Computed values

| Compound | Space group | Case | Theory | Result |
|---|---|---|---|---|
| 3R-NbSe2 | - | - | HSE06+D3(BJ) | density of states within about 0.4 eV of the Fermi level 0.593 states/eV per atom |
| Y2Cr2In | Cmmm | - | GGA-PBEsol | density of states within about 0.4 eV of the Fermi level 1.042 states/eV per atom; shear modulus (Hill average) 29.92 GPa; Young's modulus (Hill average) 79.71 GPa; highest zone-centre vibration of the computed cell 305.9 cm⁻¹; Poisson's ratio (Hill average) 0.332; longitudinal speed of sound in a polycrystal 4.341 km/s |
| Ti6SnPb | Pm-3 | 1 + 1 superlattice | HSE | density of states within about 0.4 eV of the Fermi level 1.183 states/eV per atom |
| ZnGaPO | Pmc21 | - | GGA-PBEsol | density of states within about 0.4 eV of the Fermi level 0.137 states/eV per atom |